Computed values

At the MACE-MPA-0 (machine-learned potential) level, Zn5TeSe4 (Immm) shows a formation energy from the elements of -0.38 eV/atom.
At the PET-OMAD-S (machine-learned potential) level, Ag₂CuVTe₄ (P-42m) shows a formation energy from the elements of -0.11 eV/atom.
According to SCAN, Zr₆Ti₄CuAg (I4/mmm) (remark: doubtful: it includes the strain energy of another functional's geometry) has a formation energy from the elements of -0.02 eV/atom.
At the PET-OMAD-S+D3(BJ) (machine-learned potential) level, AlPS4 (I-4) shows a formation energy from the elements of -0.67 eV/atom.
According to DFT-r2SCAN, ordered FrRb₂I₀.₅Br₂.₅ (C2/m) has a formation energy from the elements of -2.02 eV/atom.
At the MS-B86bl level, CaY₂Ag₂Au (I4mm) shows a formation energy from the elements of -0.55 eV/atom.
At the DFT-HSE06 level, LaAg4Zn2 (I4/mmm) shows a formation energy from the elements of -0.22 eV/atom.
According to DFT-PBEsol, TaVIr₆Al₄ (I4/mmm) has a formation energy from the elements of -0.82 eV/atom.
According to DFT-r2SCAN, half-Heusler ZrPdSn has a formation energy from the elements of -0.87 eV/atom.
At the PET-OMat-S (machine-learned potential) level, ordered Mg₀.₆Zn₀.₄Te (I-4m2) shows a formation energy from the elements of -0.71 eV/atom.
At the DFT-PBEsol level, Ag2LiInBr2Cl4 (P1) shows a formation energy from the elements of -0.97 eV/atom.
According to DFT-HSE06, ScAgSi (P-6m2) has a formation energy from the elements of -0.45 eV/atom.